Formula & Space group & Case & Functional & Remark & Energy of the lowest plasmon for the best-conducting or the mean polarisation [eV] \\
\hline
ZnAl$_{2}$Zr$_{7}$N$_{11}$ & Cm, monoclinic & wavelength: 555, thickness: 200 & r²SCAN, for the best-conducting or the mean polarisation & above a zero of ε1 at 1.72 eV that is too damped to count & 15.52 \\
Y$_{6}$Bi$_{2}$O$_{7}$ & P-4m2, tetragonal & - & r²SCAN, for the best-conducting or the mean polarisation & - & 2.13 \\
Ta$_{4}$CN$_{3}$ & Pm-3m, cubic & - & r²SCAN, for the best-conducting or the mean polarisation & above a zero of ε1 at 4.06 eV that is too damped to count & 20.17 \\
Hf$_{5}$C$_{4}$Cl$_{2}$ & P-3m1, trigonal & - & r²SCAN, for the best-conducting or the mean polarisation & above a zero of ε1 at 1.54 eV that is too damped to count & 21.46 \\
Ba$_{5}$Bi$_{6}$O$_{18}$ & C2/m, monoclinic & - & r²SCAN, for the best-conducting or the mean polarisation & - & 1.75 \\
MAX-phase V$_{2}$GeC & - & wavelength: 1000, thickness: 10 & r²SCAN, for the best-conducting or the mean polarisation & above a zero of ε1 at 0.53 eV that is too damped to count & 21.41 \\
LiCuSi & Pnma, orthorhombic & wavelength: 532, thickness: 10 & PBEsol, for the best-conducting or the mean polarisation & - & 3.11 \\